DFT results

- clean Co(0001), surface Co atom (bonded to 9 Co, and to C and Al of the adsorbate; 0.1 Å above the adsorbate-free surface's top heavy atom) beside intact adsorbed AlEt3, adsorbate coverage of 1.19 per nm²: RPBE ΔSCF on r2SCAN+rVV10 geometries (remark: its lab check passed, but had no case like this; partly dissociated, with a bond stretched by over 18%; its calibration, in a metal, may not carry over; at best metastable, as a reacted form is lower; about the mean of a spin-split line) E$_{B}$(Co 2p3/2) (E$_{F}$ = 0, calibrated to one experimental line) 778.29 eV